{"compound": "EtNH2 adsorbed on bare cubic TaN(100), distorted", "system": "coverage 0.65 per nm², intact", "method": "vdW-DF2", "remark": "the thin slab distorts; the surface is metastable, as it has a lower form", "shortest bond from adsorbate N to surface Ta [Å]": 2.35}